Within an optimally tuned hybrid (PBE-based, with a spin-orbit correction), HgCl2 [P42/mnm] is found to have a calculated excess of the least direct gap over the band gap, by the optimally tuned hybrid of 0.70 eV.
V2Re [P-3m1] was studied in DFT (r2SCAN), where its formation energy equals -0.38 eV/atom.